Crystal & Space group & System & Method & Principal ¹³C hyperfine value (smallest in size) [MHz] & Principal ¹³C hyperfine value (middle in size) [MHz] & Principal ¹³C hyperfine value (largest in size) [MHz] & Core-polarization part of the isotropic ¹³C hyperfine coupling [MHz] \\
\hline
4H-SiC & P6$_3$mc, No. 186 & interstitial N, 4H polytype, charge 0, spin 1/2, about Cs symmetry, nucleus: C with 1 N at 1.37 Å and 2 Si at 1.79 Å, with the most spin & HSE06 & -0.76 & 1.56 & 193 & -74.2 \\